{"formula": "auricupride (AuCu3)", "xc": "vdW-DF3-opt2", "near-Fermi-level density of states (DOS, window half-width ≈ 0.2 eV) [states/eV per atom]": 0.266, "Fermi velocity averaged over the Fermi surface [10⁵ m/s]": 8.619}
{"formula": "Sr5Ca2", "sg": "C2/c, monoclinic", "xc": "WC", "remark": "doubtful: it includes the strain energy of another functional's geometry", "formation energy [eV atom⁻¹]": 0.03}
{"formula": "Mg4Pt5Al", "sg": "P4/mmm, tetragonal", "case": "neutral antisite platinum on the magnesium sublattice (Pt_Mg) (site 1 of 2), 40-atom cell, from the pure elements", "xc": "BEEF-vdW", "remark": "doubtful: it includes the strain energy of another functional's geometry", "E_form [eV]": 1.45}
{"formula": "Ti2TaSb", "sg": "P42/mmc, tetragonal", "xc": "PBEsol", "near-Fermi-level density of states (DOS, window half-width ≈ 0.4 eV) [states/eV per atom]": 1.270}
{"formula": "FeSi", "sg": "Pm-3m, cubic", "case": "arsenic-on-silicon substitution (As_Si), 1 in 16", "xc": "AM05", "near-Fermi-level density of states (DOS, window half-width ≈ 0.4 eV) [states/eV per atom]": 0.625}
{"formula": "Ti4Ru5Sn", "sg": "P4/mmm", "case": "(101) surface, 9.0 Å film", "xc": "PBEsol", "calculated E_g [eV]": 0.00}
{"formula": "Sr2Au3Bi", "sg": "Fmmm, orthorhombic", "xc": "r²SCAN", "near-Fermi-level density of states (DOS, window half-width ≈ 0.4 eV) [states/eV per atom]": 0.277}
{"formula": "chalcopyrite CuGaTe2", "sg": "I-42d", "case": "(110) surface, 8.5 Å film", "xc": "HSE06", "electron affinity [eV]": 3.67}